First-principles data

compound	symmetry	system	theory	remark	result
3C-SiC	F-43m	uniaxial strain ∥ [110]: +1.2%	EDIP (force field)	-	energy difference ΔE with respect to the unstrained lattice 1.741 meV per atom; uniaxial stress (tension positive) 4.439 GPa
AlBPSb	P3m1	-	PBE0	-	calculated direct gap E_g,dir 2.681 eV
L12 Pt₃Sn	-	-	DFT (PBEsol)	without LO-TO splitting	highest optical phonon frequency at Γ 176 cm-1
ZnSiN₂	R-3m	(11-20) in-plane biaxial strain of -2%	PBE+D3+U	-	calculated direct gap E_g,dir 3.341 eV